{"compound": "NH2O⁻-induced splitting of the Si–N bond of the water-solvated silicon nitride cluster Si(NH2)3-NHSiH3", "system": "explicit solvation by 3 further H2O, 1 mol dm⁻³ etchant, by an associative mechanism", "method": "ωB97M-V/SMD//B3LYP-D4", "remark": "this method missed its lab check", "electronic energy of the pre-reaction complex with respect to the separated reactants [kJ/mol]": -43.9, "electronic energy of TS1 (Si–O bond formation) relative to the isolated reactants [kJ/mol]": -15.7, "electronic energy of INT1 (adduct) relative to the isolated reactants [kJ/mol]": -47.1, "TS2 electronic energy (H transfer, vs. free reactants) [kJ/mol]": -7.0, "electronic energy change on forming the second intermediate (an adduct) from the isolated reactants [kJ/mol]": -14.0, "electronic energy ΔE of the third TS (rupture of the Si–N bond) measured from the isolated reactants [kJ/mol]": -12.1}
{"compound": "H2PO4⁻-assisted hydrolysis of the Si–N bond in SiF3-N(SiH3)2 (a silicon nitride cluster model) in aqueous solution", "system": "explicit solvation by 3 further H2O, 1 mol dm⁻³ etchant, by an associative mechanism", "method": "ωB97M-V/SMD//B3LYP-D4", "remark": "this method missed its lab check", "electronic energy of the pre-reaction complex with respect to the separated reactants [kJ/mol]": -30.4, "ΔE_elec of TS1 (Si–O formation, H transfer) vs. separated reactants [kJ/mol]": -29.6, "electronic energy of INT1 (adduct) relative to the isolated reactants [kJ/mol]": -83.1, "electronic energy of TS2 (Si–O bond formation) relative to separated reactants [kJ/mol]": -56.0, "electronic energy change on forming the second intermediate (an adduct) from the isolated reactants [kJ/mol]": -75.0, "relative electronic energy of TS3 (Si–O scission with H transfer, separated reactants = 0) [kJ/mol]": -44.0}
{"compound": "the aqueous cleavage of the Si-Si bond of SiH2(OH)-SiH2SiH3 (a cluster model of silicon) by F⁻", "system": "3 further explicit waters, etchant at 1 mol/L, associative path", "method": "ωB97M-V/SMD//B3LYP-D4", "remark": "this method missed its lab check", "electronic energy of the pre-reaction complex with respect to the separated reactants [kJ/mol]": -46.2, "electronic energy of TS1 (Si–F bond formation) relative to the isolated reactants [kJ/mol]": -26.0, "electronic energy of INT1 (adduct) relative to the isolated reactants [kJ/mol]": -42.5, "second-transition-state electronic energy ΔE measured from the isolated reactants (Si–Si bond scission) [kJ/mol]": -24.1, "electronic energy ΔE of intermediate 2 (after bond scission, with a new group bound to the centre) referenced to the free reactants [kJ/mol]": -36.3, "ΔE(TS3, H transfer) relative to isolated reactants [kJ/mol]": -23.8}
{"compound": "breaking of the Si-O bond of Si(OH)2F-OH with H3PO4 as the aqueous etchant", "system": "explicit solvation by 3 further H2O, 1 mol dm⁻³ etchant, by an associative mechanism", "method": "ωB97M-V/SMD//B3LYP-D4", "remark": "this method missed its lab check", "electronic energy of the pre-reaction complex with respect to the separated reactants [kJ/mol]": -52.0, "electronic energy of TS1 (Si–O bond formation) relative to the isolated reactants [kJ/mol]": -35.0, "electronic energy of INT1 (adduct) relative to the isolated reactants [kJ/mol]": -44.0, "TS2 electronic energy (H transfer, vs. free reactants) [kJ/mol]": -28.2, "electronic energy change on forming the second intermediate (an adduct) from the isolated reactants [kJ/mol]": -42.8, "electronic energy ΔE of the third TS (rupture of the Si–O bond) measured from the isolated reactants [kJ/mol]": -31.4}